Computed values

AlC2Zr3 MAX phase, Cd_Zr center (6-fold site), 1 in 18 | r²SCAN+SOC | density of states within about 0.4 eV of the Fermi energy: 0.294 states/eV per atom
NOZr3 in R-3, No. 148, neutral V_Zr center, 30-atom cell, from the pure elements | DFT (LDA) (remark: doubtful: it includes the strain energy of another functional's geometry) | E_form: 3.7 eV